Formula	System	Functional	Remark	Bond length d(F-Al) [angstrom]
fluorinated α-Al2O3(1-102), with 8.2 terminal F and 8.2 bridging F per nm²	surface F atom (bonded to Al; level with the surface's top heavy atom; one of 10 alike)	r²SCAN+rVV10	the surface is metastable, as it has a lower form	1.62